At the DFT (r2SCAN) level, lithium thallium titanium chloride (LiTl₂TiCl₆) (space group R3̄, #148) shows a spin polarisation near the Fermi level of 99.95 % and a maximum local spin moment of 0.880 μB.
At the r2SCAN+rVV10 level, Cr_V in vanadium ruthenium silicide (VRu₂Si) (space group P4/mmm, #123) (1 in 8) shows a spin polarisation near the Fermi level of 68.93 % and a maximum local spin moment of 3.009 μB.
According to DFT-PBEsol, Ba substituting for Sr in Sr2TiRuO6 (space group Fm-3m) (1 in 8) has a spin polarisation near the Fermi level of -47.39 %, a total spin magnetic moment of the cell of 7.987 μB and a maximum local spin moment of 1.139 μB.
At the DFT (r2SCAN) level, neutral V_F in cadmium osmium fluoride (CdOsF₆) (space group R3̄, #148) (32-atom cell) shows a spin polarisation near the Fermi level of -99.77 % and a total spin magnetic moment of the cell of 9 μB.
According to DFT-PBEsol, a Ce₂Fe₂O₃S₂(100) slab (space group I4/mmm, #139) (7.8 Å film) has a spin polarisation near the Fermi level of -71.18 % and a maximum local spin moment of 2.796 μB.
According to DFT-PBEsol, a Ba₂Fe₂OSe₂F₂(100) slab (space group I4/mmm, #139) (8.2 Å film) (remark: doubtful) has a spin polarisation near the Fermi level of -29.41 %.
At the hybrid DFT (HSE06) level, Ru_Nb in Nb-Co compound NbCo₂ (space group Fd3̄m, #227) (1 in 8) shows a spin polarisation near the Fermi level of 5.43 % and a maximum local spin moment of 2.203 μB.
At the r2SCAN+D3(BJ) level, a neutral vanadium-on-Hf antisite in hafnium zirconium vanadium sulfide (HfZrVS₆) (space group R3, #146) (36-atom cell) shows a spin polarisation near the Fermi level of 85.82 %, a total spin magnetic moment of the cell of 5.002 μB and a maximum local spin moment of 1.340 μB.